Computed values

[harmonic transition-state theory on r2SCAN+rVV10//rev-vdW-DF2] reaction Ta((CH3)3CN)(N(CH3)2)3(NH)* → Ta((CH3)3CN)(HN(CH3)2)(N(CH3)2)2N* on N-terminated ε-TaN(10-11) (remark: the same calculation in rev-vdW-DF2 missed its lab check on barriers): log10 of the forward rate constant in s⁻¹ (200 °C) = -0.3, log10 of the forward rate constant in s⁻¹ (300 °C) = 1.9, log10 of the forward rate constant in s⁻¹ (400 °C) = 3.5, log10 of the backward rate constant in s⁻¹ (300 °C) = 3.8
[one-shot HSE06 on r2SCAN+rVV10 orbitals and geometries] a free-standing (110) film of 8 cation layers cut from monoclinic (P21/c) HfO2, with 3 × (O replaced by NH) on each face per 38 Å² cell (remark: this method missed its lab check; sensitive to the arrangement of H; the k-mesh can miss a band edge): ionisation energy (from the bulk band edge, mean of both faces) = 6.12 eV